Computed values

crystal	space group	theory	result
AsAuLa	P6_3/mmc	r²SCAN	main component Vzz of the EFG tensor at As -9.77 ×10²¹ V/m²; EFG asymmetry parameter η at the As site 0.00; absolute value of eQV_zz/h at the arsenic nucleus 73.4 MHz; highest zero-field quadrupole resonance frequency of the As nuclei 36.7 MHz
Sc3Si4Y2	Pnma	r²SCAN	main component Vzz of the EFG tensor at Y 4.30 ×10²¹ V/m²; EFG asymmetry parameter η at the Y site 0.07
C4H6FO6Tb	C2/m	r²SCAN+rVV10	main component Vzz of the EFG tensor at F 2.44 ×10²¹ V/m²; EFG asymmetry parameter η at the F site 0.25
PdPtZr4	P4/mcc	r²SCAN	main component Vzz of the EFG tensor at Zr 7.11 ×10²¹ V/m²; EFG asymmetry parameter η at the Zr site 0.96; absolute value of eQV_zz/h at the zirconium nucleus 30.3 MHz; highest zero-field quadrupole resonance frequency of the Zr nuclei 8.06 MHz; main component Vzz of the EFG tensor at Pd -5.63 ×10²¹ V/m²; EFG asymmetry parameter η at the Pd site 0.00
AgCa4Mg3	P4/mmm	r²SCAN	main component Vzz of the EFG tensor at Ag -1.98 ×10²¹ V/m²; EFG asymmetry parameter η at the Ag site 0.00
AgO6PtSr3	R-3c	r²SCAN	main component Vzz of the EFG tensor at O 9.86 ×10²¹ V/m²; EFG asymmetry parameter η at the O site 0.55; absolute value of eQV_zz/h at the oxygen nucleus 6.10 MHz; highest zero-field quadrupole resonance frequency of the O nuclei 1.74 MHz
CdMn2Br6	C2/m	r²SCAN+U+rVV10	main component Vzz of the EFG tensor at Cd 1.08 ×10²¹ V/m²; EFG asymmetry parameter η at the Cd site 0.74; main component Vzz of the EFG tensor at Mn 0.36 ×10²¹ V/m²; EFG asymmetry parameter η at the Mn site 0.32; absolute value of eQV_zz/h at the manganese nucleus 2.86 MHz; highest zero-field quadrupole resonance frequency of the Mn nuclei 0.841 MHz
Nd6N3S4Cl	Pnma	r²SCAN	main component Vzz of the EFG tensor at Cl 3.62 ×10²¹ V/m²; EFG asymmetry parameter η at the Cl site 0.85; absolute value of eQV_zz/h at the chlorine nucleus 7.14 MHz; highest zero-field quadrupole resonance frequency of the Cl nuclei 3.98 MHz
ordered K0.5Na0.5PuBr4	P2/m	r²SCAN+U	main component Vzz of the EFG tensor at K 1.25 ×10²¹ V/m²; EFG asymmetry parameter η at the K site 0.36; absolute value of eQV_zz/h at the potassium nucleus 1.82 MHz; highest zero-field quadrupole resonance frequency of the K nuclei 0.930 MHz; main component Vzz of the EFG tensor at Na 0.78 ×10²¹ V/m²; EFG asymmetry parameter η at the Na site 0.33
Dy3Ga9Pd2	Immm	r²SCAN	main component Vzz of the EFG tensor at Pd 1.41 ×10²¹ V/m²; EFG asymmetry parameter η at the Pd site 0.63; absolute value of eQV_zz/h at the palladium nucleus 22.4 MHz; highest zero-field quadrupole resonance frequency of the Pd nuclei 6.30 MHz
Yb7Ni4Sn13	P4/m	r²SCAN	main component Vzz of the EFG tensor at Ni -2.55 ×10²¹ V/m²; EFG asymmetry parameter η at the Ni site 0.42; absolute value of eQV_zz/h at the nickel nucleus 9.99 MHz; highest zero-field quadrupole resonance frequency of the Ni nuclei 5.14 MHz
Br2CuLi4N	Immm	r²SCAN	main component Vzz of the EFG tensor at Li -0.32 ×10²¹ V/m²; EFG asymmetry parameter η at the Li site 0.19; absolute value of eQV_zz/h at the lithium nucleus 0.313 MHz; highest zero-field quadrupole resonance frequency of the Li nuclei 0.157 MHz; main component Vzz of the EFG tensor at Cu -10.4 ×10²¹ V/m²; EFG asymmetry parameter η at the Cu site 0.15
Ga4NiRh5	P4/mmm	r²SCAN	main component Vzz of the EFG tensor at Ni -3.55 ×10²¹ V/m²; EFG asymmetry parameter η at the Ni site 0.00; absolute value of eQV_zz/h at the nickel nucleus 13.9 MHz; highest zero-field quadrupole resonance frequency of the Ni nuclei 6.94 MHz
RbMgInAs2	C2/m	r²SCAN+rVV10	main component Vzz of the EFG tensor at Rb -3.91 ×10²¹ V/m²; EFG asymmetry parameter η at the Rb site 0.77; absolute value of eQV_zz/h at the rubidium nucleus 12.6 MHz; highest zero-field quadrupole resonance frequency of the Rb nuclei 6.90 MHz; main component Vzz of the EFG tensor at Mg 0.87 ×10²¹ V/m²; EFG asymmetry parameter η at the Mg site 0.49
C12H12HoNaO12	C2221	r²SCAN+rVV10	main component Vzz of the EFG tensor at Na -0.65 ×10²¹ V/m²; EFG asymmetry parameter η at the Na site 0.25; absolute value of eQV_zz/h at the sodium nucleus 1.63 MHz; highest zero-field quadrupole resonance frequency of the Na nuclei 0.822 MHz
ScTi4Zn5	P4/mmm	r²SCAN	main component Vzz of the EFG tensor at Sc -1.19 ×10²¹ V/m²; EFG asymmetry parameter η at the Sc site 0.50; absolute value of eQV_zz/h at the scandium nucleus 6.34 MHz; highest zero-field quadrupole resonance frequency of the Sc nuclei 1.32 MHz